Calculations on gaseous BBr3(NCMe) (name: (acetonitrile)tribromoboron) with binary-encounter-Bethe (BEB) theory on G0W0 levels//ωB97X-D3(BJ) (remark: not checked against measurements) yield a position of the maximum in the electron ionisation cross-section of 63 eV. With binary-encounter-Bethe (BEB) theory on G0W0 levels//ωB97X-D3(BJ), we obtain for gaseous GeH2Me (name: dihydrido(methyl)germanium) (remark: not checked against measurements) a position of the maximum in the electron ionisation cross-section of 60 eV.